According to r2SCAN meta-GGA, Zr3IrN (space group Cmcm, orthorhombic) has a unscreened plasma energy of free electrons of 3.37 eV, a least unscreened plasma energy over polarisations of 2.82 eV, a lowest plasmon of 13.99 eV, a plasmonic quality −ε1/ε2 at 633 nm of 0.04, a sunlight absorbed by an opaque piece of 45 % and a daylight through a 10 nm film of 27 %. According to r2SCAN meta-GGA, K5Y2Si4O13F (space group P21/m, monoclinic) has a field gradient Vzz (F) of 3.57 ×10²¹ V/m² and a field gradient's asymmetry (F) of 0.15. At the r2SCAN meta-GGA level, ZrIr5P (space group P4/mmm, tetragonal) shows an electrons per atom (filled shells, Zr 4d) of 3.0, a band centre from the Fermi level (filled shells, Zr 4d) of -3.21 eV, an electrons per atom (filled shells, Ir 5d) of 7.9, a band centre from the Fermi level (filled shells, Ir 5d) of -3.10 eV, an electrons per atom (filled shells, P 3p) of 3.5 and a band centre from the Fermi level (filled shells, P 3p) of -6.18 eV. According to r2SCAN meta-GGA, Mg2Pt5Cu (space group I4/mmm, tetragonal) has a states at the Fermi level of 0.56 per eV per atom. At the r2SCAN meta-GGA level, Zr4SnN2S (space group P-6m2, hexagonal) shows an absorption of a small sphere in water (400 to 700 nm) of 18 μm²/μm³ and an absorption of a small sphere in water (700 to 1350 nm) of 5.3 μm²/μm³. According to r2SCAN meta-GGA, Co7NiP4 (space group Pm) has a bulk modulus of 214 GPa. At the r2SCAN shifted to the HSE06 gap level, NaLiSiF6 (space group P312) shows a refractive index at 589 nm (across c) of 1.35 and a refractive index at 589 nm (along c) of 1.34. According to r2SCAN+rVV10, ordered Hg0.5Cd0.5S (space group I-42d, tetragonal) has an electron effective mass of 0.09 m_e. According to HSE06 hybrid DFT, CsBaRhH6 (space group F-43m, cubic) has a calculated band gap of 4.02 eV. At the r2SCAN meta-GGA level, La2B3C2 (space group P2/m) shows an elastic constant (C46) of -7.4 GPa. According to r2SCAN meta-GGA, ScMg2In (space group Cmcm) has a states at the Fermi level of 0.44 per eV per atom. At the r2SCAN meta-GGA level, Fe2Ni6Ga (space group C2/m, monoclinic) shows a nearest neighbours (Fe–Ni) of 2.41 Å and a nearest neighbours (Ni–Ga) of 2.46 Å.